Computed values

r2SCAN on r2SCAN+rVV10 geometries predicts that a surface O atom (bonded to H and Si, and to Ga of the adsorbate; donating an H bond to O; 0.1 Å below the adsorbate-free surface's top heavy atom) beside intact adsorbed GaCl3 on amorphous SiO2 with 4.1 OH per nm² (coverage 0.69 per nm²) (remark: one small patch, and a learned potential made the glass; the surface is metastable, as it has a lower form) has a ground-state partial charge on O from Bader analysis of -1.49 e and a net Bader charge of the core-ionized oxygen atom, core-hole charge included of -0.88 e.